Calculated properties

Formula & System & Method & Remark & Sc 2p binding energy minus that of scandium substituting for gallium in charge state 0 [eV] \\
\hline
GaN & (Be$_\text{Ga}$–Sc$_\text{Ga}$) defect complex, charge -1, atom: Sc with 4 N at 2.04 to 2.11 Å, part of the defect & HSE06 ΔSCF on r2SCAN geometries & such values missed their lab check, which had only other elements & -0.45 \\